Calculated properties

low-density non-crystalline InGaZnO4 (mass density 5.24 g/cm³), In atom (bonded to 5 O and 1 H; to 5 O without the defect; 1.96 Å from the defect) at interstitial H (charge -1; as H on metal; nearest metals Ga at 1.6 Å, In at 2.0 Å, Ga at 2.9 Å, Ga at 3.1 Å and Ga at 3.1 Å) by HSE06 on r2SCAN geometries (remark: such values missed their lab check, which had only other elements; a learned potential made the glass; usually not the lowest form at this charge; the sign means little, as η is near 1) -> quadrupole coupling C_Q of ¹¹⁵In 116 MHz